[r2SCAN meta-GGA] Rb₂OTe (P321, No. 150): magnetic moment per atom = 0.00 μB/atom
[r2SCAN meta-GGA] zirconium mercury nitride (Zr₂HgN) (P6₃/mmc, No. 194): density ρ = 9.54 g/cm^3, energy above the convex hull of competing phases = -34 meV per atom, electronic density of states at the Fermi level N(EF) = 0.35 per eV per atom
[isotropic Eliashberg theory in r2SCAN] intermetallic Li₂AgCd (Fm3̄m, No. 225): r2SCAN-based critical temperature within the isotropic Migdal–Eliashberg formalism = 0.9 K
[r2SCAN+rVV10] BaScBr5 (C2/c): mean atomic volume = 31.3 Å^3/atom
[r2SCAN+rVV10] sodium silver phosphide (Na₃Ag₃P₂) (R3̄m, No. 166): density ρ = 4.34 g/cm^3, energy above the convex hull of competing phases = 50 meV per atom, cohesive energy = 2.78 eV/atom
[r2SCAN+rVV10] Rb2NaScCl6 (Fm-3m): calculated smallest direct gap = 4.40 eV
[anisotropic Eliashberg theory in r2SCAN] A15 Nb3Sn (Pm-3n): superconducting transition temperature from anisotropic Eliashberg theory with the r2SCAN functional = 22.9 K; vs measured: superconducting temperature = 18.5 K (A15, annealed at 1200 C)
[r2SCAN+rVV10] SiCH₂Br₂ (Ima2, No. 46): magnetic moment per atom = 0.00 μB/atom
[a learned potential] CaNi2P2 (I4/mmm), pair: Ni P: lowest antisite-pair formation energy from a machine-learning interatomic potential = 3.11 eV, relative energy of the lowest alternative ordering in a small cell (MLIP) = 270 meV per atom
[r2SCAN+D4] tungsten molybdenum sulfide (WMoS₄) (Pmm2, No. 25): formation energy per atom = -0.94 eV/atom
[DFT (PBE)] intermetallic LaAuBi₂ (P4/nmm, No. 129): mean atomic volume = 28.4 Å^3/atom
[PET-MAD] yttrium nickel carbide (YNiC) (P4₂/mmc, No. 131), temperature: 1200: average linear CTE (300–1200 K, MD with a universal MLIP) = 7.6 ×10⁻⁶ K⁻¹, difference between the highest and lowest axial thermal expansion coefficients over 300–1200 K from molecular dynamics with a universal machine-learning potential = 5.3 ×10⁻⁶ K⁻¹